First-principles data

Within r²SCAN+U, Fe3Ge2O8 (P2_1/c, no. 14) (evaluated at temperature T = 600 K) is found to have a lattice thermal conductivity of 3.6 W m⁻¹ K⁻¹, a k_L (no isotope scattering) of 3.6 W m⁻¹ K⁻¹, a κ_ph with boundary scattering for 100 nm grains of 2.8 W m⁻¹ K⁻¹, a thermal diffusivity due to phonons of 1.1 mm²/s, an isochoric volumetric heat capacity of 3.39 MJ/(m³ K) and an anharmonic phonon linewidth as a percentage of phonon frequency (weighted by heat capacity) of 3.7.